Computed values

Crystal, Case, Theory, Remark, Peak electron-impact total ionization cross section (TICS) [Å²], Peak position of the electron-impact ionization cross section [eV]
gaseous LaCl2(SMe), name: dichloro(methanethiolato)lanthanum, binary-encounter-Bethe (BEB) theory on G0W0 levels//ωB97X-D3(BJ), not checked against measurements, 20.0, 64